{"compound": "C7H9N", "space_group": "#78", "method": "r2SCAN+rVV10", "energy above the ground-state hull [meV atom⁻¹]": 129, "crystal binding energy relative to isolated atoms [eV/atom]": 4.76, "ρ [g/cc]": 1.25}
{"compound": "La2Ni5C3", "space_group": "P4/mbm", "method": "r2SCAN meta-GGA", "remark": "metallic, and in good metals electrons carry most of the heat", "B/G": 2.83, "longitudinal sound velocity [km s⁻¹]": 5.50, "transverse speed of sound [km s⁻¹]": 2.70, "average sound velocity [km s⁻¹]": 3.03, "θ_Debye [K]": 376, "minimum lattice thermal conductivity κ_min [W/m-K]": 1.1}
{"compound": "Mg2Sn9O13", "space_group": "C2/m", "method": "r2SCAN meta-GGA", "C11 [GPa]": 96.0, "C12 [GPa]": 17.2, "C13 [GPa]": 34.4, "C22 [GPa]": 209, "C23 [GPa]": 29.2, "C33 [GPa]": 108}
{"compound": "K2AsTe2", "space_group": "#62", "method": "HSE06 hybrid DFT", "theoretical minimum vertical gap between the valence and conduction bands [eV]": 1.78, "theoretical Eg^SOC [eV]": 1.59, "theoretical smallest same-k valence-to-conduction gap with SOC [eV]": 1.68}
{"compound": "intermetallic V12PdGa3", "space_group": "#47", "method": "r2SCAN meta-GGA", "ρ [g/cc]": 7.03}
{"compound": "strontium rhodium zinc germanide (Sr2Rh4ZnGe3)", "space_group": "#115", "method": "r2SCAN meta-GGA", "optical absorption per unit volume of a small spherical particle in water between 400 and 700 nm [μm²/μm³]": 22, "optical absorption per unit volume of a small spherical particle in water between 700 and 1350 nm [μm²/μm³]": 5.6}
{"compound": "Ca2Pt2InGe3", "space_group": "Cm", "method": "r2SCAN meta-GGA", "shear modulus G [GPa]": 33.7, "Young's modulus [GPa]": 86.8, "Poisson ratio": 0.29, "ρ [g/cc]": 8.35, "K [GPa]": 58.1, "universal anisotropy": 1.7}
{"compound": "intermetallic Ba2Ag3AuZn4", "space_group": "#115", "method": "r2SCAN meta-GGA", "C11 [GPa]": 87.7, "C12 [GPa]": 28.5, "C13 [GPa]": 46.1, "C33 [GPa]": 72.0, "C44 [GPa]": 20.8, "C66 [GPa]": 4.0}
{"compound": "Na5Ni2C2O14P2", "space_group": "#6", "method": "r2SCAN+U", "ΔHf [eV/atom]": -2.03}
{"compound": "hcp Ho", "method": "r2SCAN meta-GGA", "optical absorption per unit volume of a small spherical particle in water between 400 and 700 nm [μm²/μm³]": 16, "optical absorption per unit volume of a small spherical particle in water between 700 and 1350 nm [μm²/μm³]": 5.6}
{"compound": "sodium chromium titanium sulfide (Na2CrTi2S6)", "space_group": "#12", "method": "r2SCAN meta-GGA", "valence band effective density of states Nv at 300 K [cm^-3]": 1.5e+20, "energy offset ΔE to the next same-spin valence band [eV]": 0.81, "energy distance to the opposite-spin VBM [eV]": 0.87}
{"compound": "Mg4Ni3Pd", "space_group": "R-3m", "method": "r2SCAN meta-GGA", "d(log moment)/d(log volume)": 2.83, "K [GPa]": 97.8}
{"compound": "potassium silver plutonium oxide (K3AgPu2O9)", "space_group": "#164", "method": "r2SCAN meta-GGA", "electron density-of-states effective mass [m₀]": 6.3, "effective DOS Nc (T = 300 K) [cm^-3]": 3.9e+20, "energy offset of the next same-spin conduction band [eV]": 0.00, "hole effective mass mp* [m₀]": 4.3, "effective hole mass for density of states calculations [m₀]": 7.4, "valence band effective density of states Nv at 300 K [cm^-3]": 5e+20}
{"compound": "ordered Na2Se0.5S0.5", "space_group": "#123", "method": "r2SCAN meta-GGA", "atomic volume [Å³/atom]": 24.5}
{"compound": "intermetallic Sr2Pt3Ga4Al", "space_group": "#115", "method": "r2SCAN meta-GGA", "unscreened Drude plasma frequency ħω_p [eV]": 4.88, "lowest principal unscreened plasma frequency [eV]": 2.86, "lowest bulk plasmon energy [eV]": 13.40, "plasmonic quality factor −ε1/ε2 at 633 nm": 0.66, "solar absorptance αs (opaque) [%]": 34, "light transmittance τv of a 10 nm layer [%]": 33}
{"compound": "lithium scandium chloride (LiScCl4)", "space_group": "#10", "method": "r2SCAN+rVV10", "electron effective mass along b [m₀]": 0.66}
{"compound": "strontium calcium bismuth iodide (SrCaBiI)", "space_group": "#166", "method": "r2SCAN+rVV10 shifted to the HSE06 gap", "n(0)": 2.44, "high-frequency relative permittivity": 5.94, "n at 589 nm": 2.78, "long-wavelength refractive-index anisotropy": 0.047, "birefringence Δn at 589 nm": 0.117, "direct absorption onset at α = 1 μm⁻¹ [eV]": 2.56}
{"compound": "intermetallic Fe15Co", "space_group": "#221", "method": "r2SCAN meta-GGA", "d(log moment)/d(log volume)": 0.36, "K [GPa]": 203}
{"compound": "PdPt7Bi2P2", "space_group": "I4/mmm", "method": "r2SCAN meta-GGA", "C11 [GPa]": 210, "C12 [GPa]": 149, "C13 [GPa]": 109, "C33 [GPa]": 227, "C44 [GPa]": 35.2, "C66 [GPa]": 87.5}
{"compound": "intermetallic MgPd5Bi", "space_group": "#123", "method": "r2SCAN meta-GGA", "density of states at the Fermi level with spin-orbit coupling [per eV per atom]": 0.38}
{"compound": "zirconium titanium indium carbide (Zr2TiInC)", "space_group": "#123", "method": "r2SCAN meta-GGA", "ΔHf [eV/atom]": -0.65}
{"compound": "sodium magnesium telluride (Na2MgTe2)", "space_group": "#72", "method": "r2SCAN+rVV10", "nearest-neighbour bond length d(Mg–Te) [Å]": 2.79, "nearest-neighbour bond length d(Na–Te) [Å]": 3.10}
{"compound": "mercury sulfide (HgS)", "space_group": "#59", "method": "r2SCAN+rVV10", "energy above the ground-state hull [meV atom⁻¹]": 120, "crystal binding energy relative to isolated atoms [eV/atom]": 2.03, "ρ [g/cc]": 7.68, "formation energy with SOC [eV/atom]": -0.133, "experiment": "HgS (phase not stated): cohesive energy 2.04 eV per atom (298 K), density 7.73 g/cm³, formation enthalpy -58.2 kJ/mol (298 K)"}
{"compound": "sodium lead cobalt oxide (Na2PbCoO4)", "space_group": "#82", "method": "HSE06 hybrid DFT", "theoretical energy band gap [eV]": 0.89}